At the r2SCAN+U level, Mo3O8 (P21/c, monoclinic) shows a shear modulus of 14 GPa and a Young's modulus of 35 GPa.
At the r2SCAN level, Ba2WS5 (Cmcm, orthorhombic) shows a computed band gap of 0.65 eV.
According to r2SCAN+rVV10, Zn3NiS5 (Cm, monoclinic) has a volume of 18.4 Å³ per atom.
According to r2SCAN+rVV10, Hg2GeBi4 (P-42m) has a volume of 33.4 Å³ per atom.